## InGaZnO4 (amorphous, low density, 5.53 g/cm³), Zn atom (bonded to 4 O; 2.42 Å from the defect) at interstitial H (charge -1; as a hydroxyl; nearest metals Zn at 2.3 Å, Zn at 2.4 Å, Ga at 3.0 Å, In at 3.0 Å and Zn at 3.0 Å)
DFT (r2SCAN) results
remark: not checked against measurements; a learned potential made the glass; metals trap two of the electrons, and in HSE06 such forms are almost never as stable as charge +1; includes a lasting rearrangement of the glass; without the cell's charged background, about 0.2 eV higher per unit of positive charge; with the core hole its sign may differ
initial-state Zn 1s binding-energy shift (relative to its element's mean in the defect-free film): 0.28 eV
initial-state Zn 1s binding-energy shift (relative to the same atom without the defect): 0.31 eV

## amorphous In-Ga-Zn oxide (In:Ga:Zn = 2:1:1), Zn atom (with a share of the trapped electrons; neighbours O at 2.02, 2.10 and 2.18 Å; nearest metal Zn at 2.57 Å; 1.58 Å from the defect) at an O vacancy (charge 0; the missing O was bonded to 2 In and 2 Zn; nearest metals Zn at 1.6 Å, Zn at 1.9 Å, In at 2.1 Å, In at 2.5 Å and Ga at 3.4 Å)
DFT (r2SCAN) results
remark: not checked against measurements; a learned potential made the glass; with the core hole its sign may differ
initial-state Zn 1s binding-energy shift (relative to its element's mean in the defect-free film): 1.10 eV
initial-state Zn 1s binding-energy shift (relative to the same atom without the defect): 0.64 eV

## amorphous oxide with a metal composition of In:Ga:Zn = 2:1:2, Zn atom (bonded to 5 O; to 4 O without the defect; 3.31 Å from the defect) at an O vacancy holding one H (charge -1; as H on metal; the missing O was bonded to 1 In, 1 Ga and 2 Zn; nearest metals Ga at 1.5 Å, In at 1.9 Å, Zn at 2.2 Å, In at 3.0 Å and In at 3.6 Å)
DFT (r2SCAN) results
remark: not checked against measurements; a learned potential made the glass; metals trap two of the electrons, and in HSE06 such forms are almost never as stable as charge +1; without the cell's charged background, about 0.2 eV higher per unit of positive charge; with the core hole its sign may differ
initial-state Zn 1s binding-energy shift (relative to its element's mean in the defect-free film): -0.36 eV
initial-state Zn 1s binding-energy shift (relative to the same atom without the defect): -0.30 eV

## amorphous Ga-Zn oxide (Ga:Zn = 1:2), Zn atom (bonded to 4 O; 3.95 Å from the defect) at an O vacancy holding two H (charge 0; as two H on metals; the missing O was bonded to 2 Ga and 1 Zn; nearest metals Ga at 1.8 Å, Zn at 2.0 Å, Zn at 2.5 Å, Zn at 2.6 Å and Zn at 3.5 Å)
DFT (r2SCAN) results
remark: not checked against measurements; a learned potential made the glass; includes a lasting rearrangement of the glass; with the core hole its sign may differ
initial-state Zn 1s binding-energy shift (relative to its element's mean in the defect-free film): -0.05 eV
initial-state Zn 1s binding-energy shift (relative to the same atom without the defect): -0.02 eV

## amorphous oxide with a metal composition of In:Ga:Zn = 1:1:2, Zn atom (bonded to 4 O; 2.46 Å from the defect) at an O vacancy holding one H (charge +1; as H on metal; the missing O was bonded to 2 In and 2 Zn; nearest metals In at 1.9 Å, Zn at 2.5 Å, In at 2.6 Å, Zn at 3.0 Å and Zn at 3.4 Å)
DFT (r2SCAN) results
remark: not checked against measurements; a learned potential made the glass; without the cell's charged background, about 0.2 eV higher per unit of positive charge; with the core hole its sign may differ
initial-state Zn 1s binding-energy shift (relative to its element's mean in the defect-free film): 0.21 eV
initial-state Zn 1s binding-energy shift (relative to the same atom without the defect): 0.20 eV

## amorphous oxide with a metal composition of In:Ga:Zn = 1:1:4, Zn atom (bonded to 4 O; 3.85 Å from the defect) at interstitial H (charge -1; as H on metal; nearest metals In at 1.8 Å, Ga at 2.4 Å, Zn at 2.6 Å, Zn at 2.7 Å and Ga at 3.3 Å)
DFT (r2SCAN) results
remark: not checked against measurements; a learned potential made the glass; usually not the lowest form at this charge; without the cell's charged background, about 0.2 eV higher per unit of positive charge; with the core hole its sign may differ
initial-state Zn 1s binding-energy shift (relative to its element's mean in the defect-free film): -0.28 eV
initial-state Zn 1s binding-energy shift (relative to the same atom without the defect): 0.03 eV

## amorphous In-Ga-Zn oxide (In:Ga:Zn = 1:3:6), Zn atom (bonded to 4 O; 2.89 Å from the defect) at an O vacancy holding one H (charge -1; as H on metal; the missing O was bonded to 1 Ga and 3 Zn; nearest metals Zn at 1.4 Å, Zn at 1.4 Å, Zn at 1.6 Å, Zn at 3.4 Å and Zn at 3.4 Å)
DFT (r2SCAN) results
remark: not checked against measurements; a learned potential made the glass; metals trap two of the electrons, and in HSE06 such forms are almost never as stable as charge +1; without the cell's charged background, about 0.2 eV higher per unit of positive charge; with the core hole its sign may differ
initial-state Zn 1s binding-energy shift (relative to its element's mean in the defect-free film): 0.09 eV
initial-state Zn 1s binding-energy shift (relative to the same atom without the defect): -0.07 eV

## amorphous In-Ga-Zn oxide (In:Ga:Zn = 4:1:1), Zn atom (bonded to 4 O; 2.71 Å from the defect) at interstitial H (charge +1; as a hydroxyl; nearest metals In at 2.4 Å, In at 2.6 Å, In at 2.7 Å, Zn at 2.7 Å and In at 3.1 Å)
DFT (r2SCAN) results
remark: not checked against measurements; a learned potential made the glass; without the cell's charged background, about 0.2 eV higher per unit of positive charge; with the core hole its sign may differ
initial-state Zn 1s binding-energy shift (relative to its element's mean in the defect-free film): 0.07 eV
initial-state Zn 1s binding-energy shift (relative to the same atom without the defect): 0.10 eV

## gallium zinc oxide (amorphous, 1 Ga per 5 Zn), Zn atom (bonded to 4 O; 3.92 Å from the defect) at an O vacancy holding one H (charge +1; as H on metal; the missing O was bonded to 1 Ga and 2 Zn; nearest metals Ga at 1.9 Å, Zn at 2.0 Å, Zn at 2.6 Å, Zn at 2.8 Å and Zn at 2.9 Å)
DFT (r2SCAN) results
remark: not checked against measurements; a learned potential made the glass; includes a lasting rearrangement of the glass; without the cell's charged background, about 0.2 eV higher per unit of positive charge; with the core hole its sign may differ
initial-state Zn 1s binding-energy shift (relative to its element's mean in the defect-free film): -0.85 eV
initial-state Zn 1s binding-energy shift (relative to the same atom without the defect): -0.01 eV

## amorphous In-Ga-Zn oxide (In:Ga:Zn = 1:3:2), Zn atom (bonded to 4 O; 3.88 Å from the defect) at interstitial H (charge -1; as a hydroxyl; nearest metals Zn at 2.5 Å, In at 2.7 Å, Ga at 2.8 Å, In at 2.8 Å and In at 3.0 Å)
DFT (r2SCAN) results
remark: not checked against measurements; a learned potential made the glass; metals trap two of the electrons, and in HSE06 such forms are almost never as stable as charge +1; includes a lasting rearrangement of the glass; without the cell's charged background, about 0.2 eV higher per unit of positive charge; with the core hole its sign may differ
initial-state Zn 1s binding-energy shift (relative to its element's mean in the defect-free film): 0.47 eV
initial-state Zn 1s binding-energy shift (relative to the same atom without the defect): -0.04 eV

## amorphous In-Zn oxide (In:Zn = 1:3), Zn atom (bonded to 4 O; 2.60 Å from the defect) at interstitial H (charge +1; as a hydroxyl; nearest metals Zn at 2.5 Å, In at 2.6 Å, Zn at 2.6 Å, Zn at 2.6 Å and Zn at 2.6 Å)
DFT (r2SCAN) results
remark: not checked against measurements; a learned potential made the glass; without the cell's charged background, about 0.2 eV higher per unit of positive charge; with the core hole its sign may differ
initial-state Zn 1s binding-energy shift (relative to its element's mean in the defect-free film): 0.29 eV
initial-state Zn 1s binding-energy shift (relative to the same atom without the defect): 0.04 eV

## amorphous oxide with a metal composition of In:Ga:Zn = 5:1:6, Zn atom (bonded to 4 O; to 5 O without the defect; 2.36 Å from the defect) at an O vacancy holding one H (charge +1; as H on metal; the missing O was bonded to 1 In and 3 Zn; nearest metals Zn at 1.8 Å, In at 2.1 Å, Zn at 2.4 Å, Zn at 2.4 Å and In at 3.6 Å)
DFT (r2SCAN) results
remark: not checked against measurements; a learned potential made the glass; without the cell's charged background, about 0.2 eV higher per unit of positive charge; with the core hole its sign may differ
initial-state Zn 1s binding-energy shift (relative to its element's mean in the defect-free film): 0.25 eV
initial-state Zn 1s binding-energy shift (relative to the same atom without the defect): 0.55 eV

## amorphous oxide with a metal composition of In:Ga:Zn = 2:1:3, Zn atom (bonded to 5 O; 3.73 Å from the defect) at an O vacancy holding one H (charge -1; as H on metal; the missing O was bonded to 1 In, 2 Ga and 1 Zn; nearest metals Ga at 1.3 Å, In at 1.7 Å, Zn at 2.7 Å, Ga at 3.1 Å and Zn at 3.3 Å)
DFT (r2SCAN) results
remark: not checked against measurements; a learned potential made the glass; metals trap two of the electrons, and in HSE06 such forms are almost never as stable as charge +1; without the cell's charged background, about 0.2 eV higher per unit of positive charge; with the core hole its sign may differ
initial-state Zn 1s binding-energy shift (relative to its element's mean in the defect-free film): 0.05 eV
initial-state Zn 1s binding-energy shift (relative to the same atom without the defect): -0.01 eV

## amorphous In-Zn oxide (In:Zn = 1:1), Zn atom (bonded to 4 O; 3.34 Å from the defect) at an O vacancy holding one H (charge +1; as H on metal; the missing O was bonded to 4 In; nearest metals In at 2.1 Å, In at 2.2 Å, In at 2.2 Å, In at 2.4 Å and Zn at 3.5 Å)
DFT (r2SCAN) results
remark: not checked against measurements; a learned potential made the glass; without the cell's charged background, about 0.2 eV higher per unit of positive charge; with the core hole its sign may differ
initial-state Zn 1s binding-energy shift (relative to its element's mean in the defect-free film): 0.14 eV
initial-state Zn 1s binding-energy shift (relative to the same atom without the defect): 0.09 eV